compound	space group	system	method	remark	result
V$_{5}$RhZn$_{2}$	No. 115	-	MACE-MPA-0 (machine-learned potential)	-	lowest optical phonon at the zone centre (negative if imaginary) 80.25 cm⁻¹
Ca$_{4}$PbTe$_{5}$	No. 139	+3.6% shear strain between [100] and [001]	HSE06 hybrid DFT	without LO-TO splitting	top optical phonon 186 cm⁻¹
Al3BPAsSb2	Amm2	-	HISS	-	calculated band gap 0.36 eV
Si2Ge3	C2/m	-	PET-OMAD-S (machine-learned potential)	-	volume 21.5 Å³ per atom